| Compound | Space group | Method | Result |
|---|---|---|---|
| K2PtCl4 | P4/mmm, no. 123 | r2SCAN+rVV10 | electron density of states mass 1.3 m_e; effective density of conduction states at 300 K 3.5e+19 per cm³; distance to the next conduction band 3.68 eV; hole mass 2.6 m_e; hole density of states mass 9.7 m_e; effective density of valence states at 300 K 7.6e+20 per cm³ |
| La3AlTiSe7 | P6_3, no. 173 | r2SCAN+rVV10 | electron density of states mass 4.0 m_e; effective density of conduction states at 300 K 2e+20 per cm³; distance to the next conduction band of its spin 0.46 eV; distance to the conduction bottom of the other spin 0.36 eV; hole mass 1.9 m_e; hole density of states mass 4.1 m_e |
| Te2Br | Cm, no. 8 | r2SCAN+rVV10 | electron density of states mass 4.4 m_e; effective density of conduction states at 300 K 2.3e+20 per cm³; distance to the next conduction band 0.47 eV; hole mass 0.58 m_e; hole density of states mass 1.0 m_e; effective density of valence states at 300 K 2.7e+19 per cm³ |
| TlPbPS4 | Pnma | r2SCAN+rVV10 | electron density of states mass 0.52 m_e; effective density of conduction states at 300 K 9.4e+18 per cm³; distance to the next conduction band 0.06 eV; hole mass 1.5 m_e; hole density of states mass 3.9 m_e; effective density of valence states at 300 K 2e+20 per cm³ |
| C14H10AgN5O3S2 | P2/c | r2SCAN+rVV10 | electron density of states mass 4.2 m_e; effective density of conduction states at 300 K 2.2e+20 per cm³; distance to the next conduction band 0.00 eV; hole mass 13 m_e; hole density of states mass 8.1 m_e; effective density of valence states at 300 K 5.8e+20 per cm³ |
| C7H7Cl5Ru | P-1, no. 2 | r2SCAN+rVV10 | electron density of states mass 8.9 m_e; effective density of conduction states at 300 K 6.6e+20 per cm³; distance to the next conduction band 0.17 eV; hole mass 9.6 m_e; hole density of states mass 7.6 m_e; effective density of valence states at 300 K 5.2e+20 per cm³ |
| Mn6O7F5 | Amm2 | r2SCAN+U | electron density of states mass 1.6 m_e; effective density of conduction states at 300 K 5e+19 per cm³; distance to the next conduction band of its spin 0.90 eV; distance to the conduction bottom of the other spin 0.49 eV; hole mass 3.4 m_e; hole density of states mass 4.8 m_e |
| RbK2AgO2 | Pnnm | r²SCAN | electron density of states mass 0.89 m_e; effective density of conduction states at 300 K 2.1e+19 per cm³; distance to the next conduction band 0.70 eV; hole mass 11 m_e; hole density of states mass 20 m_e; effective density of valence states at 300 K 2.2e+21 per cm³ |
| PtSc7Cl12 | R-3, no. 148 | r²SCAN | electron density of states mass 4.6 m_e; effective density of conduction states at 300 K 2.5e+20 per cm³; distance to the next conduction band of its spin 0.00 eV; distance to the conduction bottom of the other spin 0.11 eV; hole mass 16 m_e; hole density of states mass 6.0 m_e |
| SrCo4O8 | C2/m, no. 12 | r2SCAN+U | electron density of states mass 8.9 m_e; effective density of conduction states at 300 K 6.7e+20 per cm³; distance to the next conduction band of its spin 0.38 eV; hole mass 4.0 m_e; hole density of states mass 5.8 m_e; effective density of valence states at 300 K 3.5e+20 per cm³ |
| RbLiHgF6 | P312, no. 149 | r²SCAN | electron density of states mass 7.4 m_e; effective density of conduction states at 300 K 5.1e+20 per cm³; distance to the next conduction band of its spin 0.08 eV; distance to the conduction bottom of the other spin 4.42 eV; hole mass 24 m_e; hole density of states mass 17 m_e |
| TlBiF6 | P-31c | r²SCAN | electron density of states mass 1.7 m_e; effective density of conduction states at 300 K 5.4e+19 per cm³; distance to the next conduction band 0.68 eV; hole mass 2.0 m_e; hole density of states mass 4.2 m_e; effective density of valence states at 300 K 2.2e+20 per cm³ |
| Cs2AgBiBr6 | Fm-3m | r2SCAN+rVV10 | electron density of states mass 0.75 m_e; effective density of conduction states at 300 K 1.6e+19 per cm³; distance to the next conduction band 2.06 eV; hole mass 0.41 m_e; hole density of states mass 1.1 m_e; effective density of valence states at 300 K 2.8e+19 per cm³ |
| RaSr2Y6O12 | P-6, no. 174 | r²SCAN | electron density of states mass 1.1 m_e; effective density of conduction states at 300 K 2.9e+19 per cm³; distance to the next conduction band 1.10 eV; hole mass 7.7 m_e; hole density of states mass 13 m_e; effective density of valence states at 300 K 1.1e+21 per cm³ |
| PbInI2Cl | Cmcm, no. 63 | r2SCAN+rVV10 | electron density of states mass 0.74 m_e; effective density of conduction states at 300 K 1.6e+19 per cm³; distance to the next conduction band 0.04 eV; hole mass 1.0 m_e; hole density of states mass 1.8 m_e; effective density of valence states at 300 K 6.1e+19 per cm³ |
| TlAg3TiTe4 | P-43m | r2SCAN+rVV10 | electron density of states mass 5.8 m_e; effective density of conduction states at 300 K 3.5e+20 per cm³; distance to the next conduction band 0.17 eV; hole mass 0.64 m_e; hole density of states mass 2.0 m_e; effective density of valence states at 300 K 7.2e+19 per cm³ |